DFT results

According to r²SCAN+D4, a BaMgAu2Al2(11-20) slab (space group P-3m1) (thickness t = 9.0 Å) has a work function of 3.50 eV.

At the LDA level, a film, in (10-11) orientation, of CoPt4 (slab thickness ca. 7 Å, Miller indices {733} in the underlying cubic lattice, Ir substitution at the outermost Pt positions) shows a work function of 5.87 eV.

At the HSE12s+SOC level, a SrSn2Ge2(11-20) slab (space group P-3m1) (thickness t = 9.6 Å) shows a work function of 3.84 eV.

According to PBEsol, the (110) surface of SrNi2In2 (space group C2/m) (11.4 Å film) has a work function of 4.05 eV.